First-principles data

[PBEsol on HSE06 geometries] 4H-silicon carbide, V_Si, 4H polytype, charge -3, spin 1/2, on the quasi-cubic site of Si, about Cs symmetry, nucleus: C with 3 Si at 1.78 to 1.79 Å, 3.39 Å from the atom with the most spin (remark: a mean over unlike nuclei or directions; rough, as it's sensitive to the k-mesh): isotropic ¹³C hyperfine coupling constant = -0.94 MHz, b(¹³C) (where A∥ = a + 2b) = 0.94 MHz